First-principles data

- Cu9In2Sn [P-3m1]: PET-OMat-S (machine-learned potential) softest optical mode frequency at q = 0 (negative if unstable) 63.49 cm⁻¹
- hcp copper, +3% biaxial strain in the (11-20) plane, other dimensions held: PBEsol softest optical mode frequency at q = 0 (negative if unstable) 91.38 cm⁻¹
- GaInSe2 [P6_3mc, no. 186]: PET-MAD-S 1.6+D3(BJ) (machine-learned potential) softest optical mode frequency at q = 0 (negative if unstable) 17.99 cm⁻¹
- Co4GeSi3 [R3, no. 146], +0.5% uniaxial strain along [0001]: GFN1-xTB (tight binding) softest optical mode frequency at q = 0 (negative if unstable) 144.0 cm⁻¹
- K4ZnPAs [R3m]: PET-OMAD-S (machine-learned potential) softest optical mode frequency at q = 0 (negative if unstable) 39.96 cm⁻¹
- beta-Sn3N4 [P63/m]: PBEsol softest optical mode frequency at q = 0 (negative if unstable) 35.06 cm⁻¹
- HgMgSeTe [P4/mmm]: PET-OMat-S (machine-learned potential) softest optical mode frequency at q = 0 (negative if unstable) -39.16 cm⁻¹
- Al2CuIr [P4/mmm, no. 123], -1% biaxial strain in the (100) plane: PET-OMat-S (machine-learned potential) softest optical mode frequency at q = 0 (negative if unstable) 114.4 cm⁻¹
- dialuminum trisulfide [Cc, no. 9]: PBEsol softest optical mode frequency at q = 0 (negative if unstable) 71.40 cm⁻¹, one-third of the trace of the high-frequency dielectric tensor 5.134, polarization-averaged long-wavelength refractive index 2.266
- PbSi5C6 [P3m1, no. 156]: MACE-MPA-0 (machine-learned potential) softest optical mode frequency at q = 0 (negative if unstable) 76.61 cm⁻¹
- trigonal elemental selenium [P3_221, no. 154]: PBE softest optical mode frequency at q = 0 (negative if unstable) 86.86 cm⁻¹
- Sc2CdTe4 [I-4, no. 82]: SevenNet-l3i5 (machine-learned potential) softest optical mode frequency at q = 0 (negative if unstable) 38.99 cm⁻¹
- tantalum digermanide [I4/mmm, no. 139], +1% uniaxial strain along [100]: PET-OMat-S (machine-learned potential) softest optical mode frequency at q = 0 (negative if unstable) 144.6 cm⁻¹
- In5PAs4 [Cm, no. 8]: GFN1-xTB (tight binding) softest optical mode frequency at q = 0 (negative if unstable) 21.68 cm⁻¹
- indium(II) telluride, two-dimensional crystal: PET-OMAD-S+D3(BJ) (machine-learned potential) softest optical mode frequency at q = 0 (negative if unstable) 27.92 cm⁻¹
- orthorhombic barium metatitanate: PBEsol softest optical mode frequency at q = 0 (negative if unstable) -76.78 cm⁻¹, one-third of the trace of the high-frequency dielectric tensor 6.032, polarization-averaged long-wavelength refractive index 2.456; vs measured: refractive index 2.395 (orthorhombic, at 589 nm, least principal value); BaTiO3 (P4mm): electronic permittivity 5.8 (square of refractive index)
- Mg5S2Se3 [I-4m2, no. 119]: PBE softest optical mode frequency at q = 0 (negative if unstable) 56.69 cm⁻¹
- Sr2LaTaO6 [R-3]: PBEsol softest optical mode frequency at q = 0 (negative if unstable) 76.47 cm⁻¹, one-third of the trace of the high-frequency dielectric tensor 4.491, polarization-averaged long-wavelength refractive index 2.119, extraordinary minus ordinary refractive index -0.024
- Al2NiRu [P4/mmm, no. 123], +1.6% uniaxial strain along [001], other dimensions held: PET-OMat-S (machine-learned potential) softest optical mode frequency at q = 0 (negative if unstable) 156.0 cm⁻¹
- Hg4SeTe3 [P3m1], on the lattice of Cd4SeTe3: SevenNet-l3i5 (machine-learned potential) softest optical mode frequency at q = 0 (negative if unstable) 16.35 cm⁻¹
- marcasite FeS2 [Pnnm], +2% biaxial strain in the (001) plane: PBE softest optical mode frequency at q = 0 (negative if unstable) 195.6 cm⁻¹
- InAg3 [P-3m1, no. 164]: PET-OMat-S (machine-learned potential) softest optical mode frequency at q = 0 (negative if unstable) 41.62 cm⁻¹
- Zn2TlNaF6 [Pmm2, no. 25]: SevenNet-0 (machine-learned potential) softest optical mode frequency at q = 0 (negative if unstable) 59.10 cm⁻¹
- PbAs2S2Te2 [R-3m, no. 166]: r²SCAN+rVV10 softest optical mode frequency at q = 0 (negative if unstable) 30.27 cm⁻¹